DFT results

Ba₂Sr₂SbBiO (space group Cm), 2/2 superlattice by DFT-r2SCAN => heat of formation -1.76 eV per atom
NaTiS2 (space group P-3m1) by mBEEF (remark: doubtful: it includes the strain energy of another functional's geometry) => heat of formation -1.49 eV per atom
Ta4Nb2Mo3W3 (space group R-3m), 1 + 1 superlattice by DFT-HSE06 => heat of formation 0.00 eV per atom
Sr₃NBi (space group P6₃/mmc) by PET-OMAD-S (machine-learned potential) => heat of formation -0.94 eV per atom
Cs₂AgF₅ (space group P4/mmm) by DFT (LDA) (remark: doubtful: it includes the strain energy of another functional's geometry) => heat of formation -2.23 eV per atom
SrMgPH (space group P-6m2) by DFT-HSE06 (remark: doubtful: the cell's symmetry or starting geometry may have kept it from a lower structure) => heat of formation -0.86 eV per atom
Ba2Sr2Hg3Ga (space group Pmm2), 1 + 1 superlattice by DFT-PBEsol => heat of formation -0.48 eV per atom
Y₂AlSn₂ (space group Immm) by r2SCAN+D3(BJ) (remark: doubtful: it includes the strain energy of another functional's geometry) => heat of formation -0.69 eV per atom